DFT results

Calculations on Ga₄HgP₄Se (space group R3m) with r2SCAN+rVV10 yield a bulk modulus of 82 GPa.
With r2SCAN+D4, we obtain for SbP (antimony phosphide) (space group R3m) a net moment of 0.00 μB per atom.
Calculations on MoNTa (space group P4/nmm) with DFT (r2SCAN) yield an energy of formation of -0.89 eV per atom.
Calculations on AsCdPSn (space group I2₁2₁2₁) (gap: HSE06, wavelength: 589, thickness: 500) with r2SCAN with spin-orbit coupling, by independent particles and with the shift to HSE06's gap, where absorption reaches 1 per μm yield a photon energy at which absorption reaches 1 per μm with spin-orbit coupling of 0.71 eV.
With HSE06, with r2SCAN's spin-orbit correction, we obtain for AsO₅Sb (space group P2₁2₁2₁) a calculated band gap in the photodiode of 3.96 eV.
With Boltzmann equation in r2SCAN+rVV10, we obtain for AgGaMgTe₃ (space group Cm) a share of the lattice thermal conductivity that is tunnelling between modes at 300 K by the Boltzmann equation in r2SCAN of 3.11 %, a ratio of the best direction's lattice thermal conductivity to the worst's at 300 K by the Boltzmann equation in r2SCAN of 1.50, a lattice thermal conductivity in its worst direction at 300 K by the Boltzmann equation in r2SCAN of 1.68 W/(m K), a mean width of the phonons, as a share of their frequency, at 300 K by the Boltzmann equation in r2SCAN of 2.65 % and a mean lattice thermal conductivity in r2SCAN with dispersion forces at 300 K of 1.98 W/(m K).
Calculations on CoGaLa₂O₆ (space group R-3) with the Bethe-Salpeter equation for an X-ray absorption spectrum (on r2SCAN's bands) yield a cross-section at the first peak of the O K edge by the Bethe-Salpeter equation of 0.91 Mb.
Calculations on Ga₃La₂Pd₅ (space group P-4m2) with DFT (r2SCAN) yield a mean ε2 of the transitions between bands from 800 to 2500 nm of 46.5, a mean absorption of a small sphere in water from 700 to 1350 nm of 5.3 μm² per μm³ and a mean absorption of a small sphere in water from 400 to 700 nm of 21.6 μm² per μm³.
Calculations on SrV3O8 (space group C2/c) with r2SCAN+U yield an energy of formation of -2.64 eV per atom.
With r2SCAN+rVV10, we obtain for orthorhombic SiSe2 (space group Ibam) a net moment of 0.00 μB per atom.
Calculations on Cs2Na2IrO4 (space group C2/m) with DFT (r2SCAN) yield a density of 5.74 g/cm³, an energy above competing phases of 5 meV/atom and a cohesive energy of 3.84 eV/atom.
With hybrid DFT (HSE06), we obtain for ordered Ga₀.₇₅Al₀.₂₅N (space group Pm) a complexity factor of the holes in HSE06 of 1.4, a hole mass in HSE06, in the lightest direction of 0.96 mₑ, a hole mass in HSE06, in the heaviest direction of 2.11 mₑ, a least vertical distance from the holes' band to the next, near its edge, in HSE06 of 0.00 eV, an assured complexity factor of the holes in HSE06 of 1.4 and an assured density-of-states mass of the holes in HSE06 of 1.73 mₑ.